TiVO₃ [R3̄], start: r²SCAN by G₀W₀@r²SCAN -> r2SCAN+G0W0 band gap 0.89 eV, minimum spin-conserving direct band gap (r2SCAN+G0W0) 1.11 eV, CBM spin splitting (G0W0, r²SCAN starting point) 0.00 eV, exchange splitting of the valence band maximum from G₀W₀ on top of r²SCAN 0.00 eV